## La2YSi2 (space group P4/mbm, #127), (110) face, La-terminated, with Si beneath
DFT-r2SCAN results
electron work function: 2.43 eV

## AgCuHgSnSe4 (space group I-4), (110) surface, ending in Se over AgHg
r2SCAN+rVV10 results
electron work function: 5.50 eV

## CeRh2P2 (space group P4/nmm, #129), (100) face, CeRh2P2-terminated, with CeRh2P2 beneath
DFT-r2SCAN results
electron work function: 3.89 eV

## ScMg3Au2 (space group Pmc2_1, #26), (010) face, Mg-terminated, with Au beneath
DFT-r2SCAN results
electron work function: 3.64 eV

## LaMn2Si2B (space group P4/mmm, #123), (001) face, Si-terminated, with Mn2B beneath
DFT-r2SCAN results
electron work function: 4.69 eV

## Ti2Ga3 (space group P4/m, #83), (100) face, Ga-terminated, with Ti beneath
DFT-r2SCAN results
electron work function: 4.33 eV

## TaRh2 (space group Pnma, #62), (100) face, Rh-terminated, with Rh and Ta beneath
DFT-r2SCAN results
electron work function: 4.23 eV

## Bi2Ir2O7 (space group Fd-3m, #227), (110) face, terminated by a half-occupied layer of BiIr, with 2 O beneath
DFT-r2SCAN results
electron work function: 4.86 eV